{"compound": "calcium lanthanum zirconium oxide (CaLa₂ZrO₆)", "space_group": "P2₁/c", "system": "(010)-oriented surface, against: GaAs", "method": "band alignment (HSE06, as a correction to r2SCAN)", "remark": "about 0.3 eV more on a face of like energy", "HSE06 conduction band offset relative to GaAs [eV]": 3.44}